Computed values

Within DFT-PBEsol, Mg5Cd2O7 in C2/m (-3% biaxial strain in the (001) plane) is found to have a maximum first-shell bond length around magnesium of 2.245 Å and a lattice strain perpendicular to the (001) planes of 2.377 %.